Calculated properties

- IrRhZn4Si2 in P-6m2, (11-20) surface, 4.0 Å film: HISS theoretical bandgap 0.00 eV
- Ca2MgAu(110) in P4/mmm, t_film = 10.2 Å: HSE06 hybrid DFT theoretical bandgap 0.00 eV
- InGaSe2 in C2/m, 2D sheet, 1-layer slab: HSE06+D3 theoretical bandgap 2.46 eV
- CsRb2K2LiBi2 in R-3m: TPSS theoretical bandgap 0.34 eV
- HfZrIr6Ge8 in Cm: vdW-DF2 theoretical bandgap 0.00 eV
- Nb6Al7 in R-3m: r2SCAN meta-GGA theoretical bandgap 0.00 eV
- InGa3N2As2 in R3m: HSE12s+SOC theoretical bandgap 0.00 eV
- IrCoAl2, (110) slab, ~10 Å thick, outermost Al replaced by Ge: HSE06 hybrid DFT theoretical bandgap 0.00 eV
- Zr2PdBi3 in P-4m2: HSE06 hybrid DFT theoretical bandgap 0.00 eV
- Cs4RuO4(010) in C2/m, t_film = 13.2 Å: HISS theoretical bandgap 2.44 eV
- Ti4InN2Se in Amm2: DFT (PBEsol) theoretical bandgap 0.00 eV
- Mg2LaSnGe in I4mm, (100) surface, 11.0 Å film: HSE06 hybrid DFT theoretical bandgap 0.00 eV